Computed values

We ran DFT (r2SCAN) on the Li$_5$NbO$_5$(11-1) surface (No. 12) and found that its specific surface energy is 0.60 J/m2.

When the Zr$_4$CuAl(111) surface (No. 97) is calculated with DFT (r2SCAN), the specific surface energy is 1.90 J/m2.

We ran DFT (r2SCAN) on the Li$_2$TiO$_3$(11-1) surface (No. 12) and found that its specific surface energy is 1.08 J/m2.

When the Y$_4$PtTe(101) surface (No. 62) is calculated with DFT (r2SCAN), the specific surface energy is 0.86 J/m2.

When the (010) surface of La2Pt4Al3 (Cmce) is calculated with DFT (r2SCAN), the specific surface energy is 1.19 J/m2.

When the Mn$_3$Pd$_{20}$P$_6$(100) surface (No. 225) is calculated with DFT (r2SCAN), the specific surface energy is 1.41 J/m2.

We ran DFT (r2SCAN) on the Li$_2$MgSi(211) surface (No. 215) (remark: may be polar) and found that its specific surface energy is 0.92 J/m2.

We ran DFT (r2SCAN) on the (100) surface of Pb2TeO5 (C2/c) and found that its specific surface energy is 0.34 J/m2.

When the α-MnO$_2$(310) surface is calculated with r²SCAN+U, the specific surface energy is 1.11 J/m2.

When the (0001) surface of Th2SI2 (R-3m) is calculated with r²SCAN+rVV10, the specific surface energy is 0.13 J/m2.

When the Mn$_3$Rh$_{13}$(100) surface (No. 38) is calculated with DFT (r2SCAN), the specific surface energy is 2.49 J/m2.

We ran DFT (r2SCAN) on the Cu$_2$CdSnSeS$_3$(10-1) surface (No. 8) (remark: may be polar) and found that its specific surface energy is 0.48 J/m2.

When the CeV$_2$O$_5$(011) surface (No. 63) is calculated with DFT (r2SCAN), the specific surface energy is 0.79 J/m2.

When the Cu$_6$Ag(001) surface (No. 71) is calculated with DFT (r2SCAN), the specific surface energy is 1.35 J/m2.

We ran DFT (r2SCAN) on the A15 V$_3$Ge(221) surface and found that its specific surface energy is 2.37 J/m2.

When the Ag$_2$GaTe$_3$(13-3) surface (No. 9) is calculated with r²SCAN+rVV10, the specific surface energy is 0.43 J/m2.

When the Lu$_3$Au$_3$Bi$_4$(332) surface (No. 220) is calculated with DFT (r2SCAN), the specific surface energy is 0.75 J/m2.

When the Sr$_3$WN$_3$(10-11) surface (No. 176) is calculated with DFT (r2SCAN), the specific surface energy is 0.84 J/m2.

When the (110) surface of RbHoBr4 (C2/c) is calculated with r²SCAN+rVV10, the specific surface energy is 0.08 J/m2.

When the ordered Mg$_{0.2}$Zn$_{0.8}$Se(11-21) surface (No. 156) is calculated with DFT (r2SCAN), the specific surface energy is 0.46 J/m2.

We ran DFT (r2SCAN) on the CaNdMgTaO$_6$(010) surface (No. 7) and found that its specific surface energy is 1.44 J/m2.

We ran r²SCAN+rVV10 on the tetragonal LiInO$_2$(100) surface and found that its specific surface energy is 1.06 J/m2.

When the (010) surface of beta-Ca2SiO4 (P21/c) is calculated with DFT (r2SCAN), the specific surface energy is 1.00 J/m2.

We ran r²SCAN+rVV10 on the zinc-blende ZnPo(110) surface and found that its specific surface energy is 0.36 J/m2.

We ran DFT (r2SCAN) on the La$_2$Ni$_4$AlSi$_3$(001) surface (No. 115) (non-spin-polarized) and found that its specific surface energy is 1.61 J/m2.

We ran DFT (r2SCAN) on the (101) surface of CuGaSeS (Pmm2) (remark: may be polar) and found that its specific surface energy is 0.63 J/m2.

When the Hf$_3$TiSn$_4$O$_{12}$(110) surface (No. 6) is calculated with DFT (r2SCAN) (remark: perhaps lowered by a distortion), the specific surface energy is 0.88 J/m2.

When the ordered In$_{0.5}$Ga$_{1.5}$O$_3$(20-1) surface (No. 8) is calculated with DFT (r2SCAN), the specific surface energy is 0.90 J/m2.

When the (0001) surface of La2Sc2O (P-3m1) is calculated with DFT (r2SCAN), the specific surface energy is 0.76 J/m2.

We ran DFT (r2SCAN) on the La$_2$GaN$_3$(010) surface (No. 15) and found that its specific surface energy is 1.07 J/m2.

We ran r²SCAN+rVV10 on the half-Heusler ZrPtSn(331) surface (remark: may be polar) and found that its specific surface energy is 2.18 J/m2.

We ran DFT (r2SCAN) on the Y$_{12}$Ni$_6$Zn(110) surface (No. 204) and found that its specific surface energy is 1.10 J/m2.